crystal	space group	system	method	remark	calculated electronic band gap [eV]	lab value
K4LiAlF8	C2/m	-	DFT (LDA)	-	5.46	-
alpha-quartz germanium(IV) oxide	#154	biaxial ε<sub>∥</sub> = +2.4%, (0001) plane	WC	-	3.11	unstrained GeO2 (hexagonal, quartz type, P3121): band gap = 6.6 eV
Li<sub>2</sub>Co<sub>3</sub>NbO<sub>8</sub>	#166	-	DFT-HSE06	-	3.60	-
WSTe	#160	-	PBE+D3(BJ)	doubtful: the gap is so narrow that the bands may be crossed or inverted	0.03	-